DFT results

HfZr3 in P63/mmc, (0001) surface, 7.6 Å film / PBEsol / density of states within about 0.2 eV of the Fermi energy 1.594 states/eV per atom
Al2Cu in P-3m1, (0001) surface, 18.7 Å film / optB88-vdW (remark: doubtful: it includes the strain energy of another functional's geometry) / surface formation energy 1.2 J m⁻²
La₂Y₂ScAl₃O₁₂ in P4̄ / PBEsol / formation enthalpy -3.4 eV/atom
AuBi₂, thin (111)-oriented layer, thickness ≈ 8 Å, Sb substituted for the outermost Bi / RPBE / WF 4.2 eV
BiSb3Se2Te4 in Cm, (010) surface, 4.2 Å film / HSE06@PBE / theoretical minimum direct band gap 1.919 eV
Hf3Zr2S10 in C2/m / PET-MAD-S 1.6+D3(BJ) (machine-learned potential) / formation enthalpy -1.9 eV/atom
Ge5Si in Imm2, (100) surface, 4.0 Å film, hydrogen-capped / PBE (remark: doubtful: it includes the strain energy of another functional's geometry) / surface formation energy with respect to the bulk and H₂ molecules 0.303 J m⁻²
AgAl in R3̄m / LDA (VWN) (remark: doubtful) / density of states within about 0.4 eV of the Fermi energy 0.350 states/eV per atom
GeSiO₄(010) in P2₁/c, slab thickness = 8.7 Å / PBE+D3 / EA 5.6 eV
ScInGa₂N₄ in Pm, sulfur-for-nitrogen substitution (site 4 of 4), on 1 of 16 sublattice sites / PBEsol / energy of substitution 0.7 eV
TaWMo₂Ge₄Si₄ in Imm2 / PBE (remark: doubtful) / enthalpy of mixing ΔH_mix from the Amm2 end members WMoGe₂Si₂ and TaMoGe₂Si₂ 4.931 meV/atom
CsLiS(112̄0) in P6₃/mmc, slab thickness = 6.4 Å / r²SCAN / EA 1.4 eV